According to r²SCAN+rVV10, InP(110) on a ZnSnAs₂(110) substrate has a work of separation of 1.63 J/m², a shortest distance across of 2.33 Å and an interface dipole of -0.0465 eV.

According to r²SCAN+rVV10 with HSE06 band edges, a LiF(100)/Pb₂OClF(010) stack has a valence offset (film less substrate) of -2.65 eV and a conduction offset (film less substrate) of 5.87 eV.

At the r²SCAN+rVV10 level, LiI(100) on a Li₂PdO₂(001) substrate shows a work of separation of 0.355 J/m², a shortest distance across of 1.91 Å and an interface dipole of 0.533 eV.

At the r²SCAN+rVV10 with HSE06 band edges level, Pnma Mg2SiO4(010) on R-3c Al2O3(01-12) shows a valence offset (film less substrate) of 0.390 eV and a conduction offset (film less substrate) of -1.02 eV.